Computed values

Q: What does HSE06 give for Mg₂Ba₆Li₄NF₁₇ (Cmmm)?
A: The computed band gap with spin-orbit coupling is 2.96 eV.

Q: What does r2SCAN give for cubic TaN?
A: The energy of formation is -1.0 eV per atom.
As measured, TaN (phase not stated) has a formation enthalpy of -59 kcal/mol (298 K).

Task: estimate the r2SCAN+rVV10 result for the (1 1 0) SnS₂ surface (Ibam).
Answer: ionization potential 6.8 eV
In the lab, SnS2 (P-3m1) shows an ionisation energy of 6.44 eV (single crystal, 300 K, slight surface contamination, possible band bending, XPS).

Q: What does r2SCAN give for W₂Ta₅C₅ (I4/mmm)?
A: The bulk modulus is 324 GPa.